When Ba₂SrZn₃O₆ (space group C2, no. 5) is calculated with vdW-DF-cx, the mean atomic volume is 16.2 Å³/atom.
When ordered Mg₀.₅Zn₀.₅O (space group C2/c, no. 15) is calculated with DFT (PBEsol), the mean atomic volume is 10.6 Å³/atom.
When Be₂Si₂N₃Sb (space group C2, no. 5) is calculated with optPBE-vdW, the mean atomic volume is 14.1 Å³/atom.
When SrCu₂O₂ (space group I4₁/amd, no. 141) (+1.6% uniaxial strain parallel to [110]) is calculated with r2SCAN meta-GGA, the mean atomic volume is 14.7 Å³/atom.
We ran r2SCAN meta-GGA on TaNiGa (space group P6̄m2, no. 187) and found that its mean atomic volume is 14.1 Å³/atom.
When CoNiAs (space group P6̄2m, no. 189) is calculated with r2SCAN meta-GGA, the mean atomic volume is 11.9 Å³/atom.
When ScPtAs (space group F4̄3m, no. 216) is calculated with r2SCAN meta-GGA, the mean atomic volume is 19.3 Å³/atom.
When TaNbN (space group P31m) is calculated with r2SCAN-L, the mean atomic volume is 13.5 Å³/atom.